Computed values

With r²SCAN+rVV10, we obtain for K3Se4V in I-42m, no. 121 a density of 2.59 g/cm³, an energy above competing phases of 171 meV/atom and a cohesive energy of 3.40 eV/atom.